With r²SCAN, we obtain for one additional B atom incorporated in an amorphous Ta36Si14N50 matrix (mean over cells, migration-limiting transition state of the easiest endless route) (remark: a learned potential made the glass) a r_min from B to the host of 1.61 Å and a N_c of B of 5.3.